{"formula": "wurtzite InN", "sg": "P6₃mc", "case": "-3.6% biaxial strain in the (11-20) plane, other dimensions held", "xc": "WC", "total energy per atom referenced to zero strain [meV atom⁻¹]": 42.10, "average in-plane normal stress (+ tensile, − compressive) [GPa]": -12.62}
{"formula": "periclase (MgO)", "case": "+1.5% uniaxial strain along [111]", "xc": "GW (G₀W₀@PBE)", "calculated minimum direct band gap [eV]": 6.672, "expt.": "unstrained MgO (rock-salt, Fm-3m): band gap 7.8 eV (approximate)"}
{"formula": "SrMo2Cr2O9", "sg": "I4/mmm", "xc": "PBE+U", "lattice parameter along the a axis [Å]": 3.917, "cell parameter along the c axis [Å]": 25.81}
{"formula": "AlGa₂P₄Sb", "sg": "P4̄m2", "xc": "PBEsol+D3(BJ)", "DOS(EF) [states/eV per atom]": 0.445}